Simulation summary

crystal  symmetry  system  functional  DOS near E<sub>F</sub> (about ±0.4 eV) [states/eV per atom]
hcp Rb  P63/mmc  neutral Rb interstitial, 36-atom cell  DFT-LDA  0.726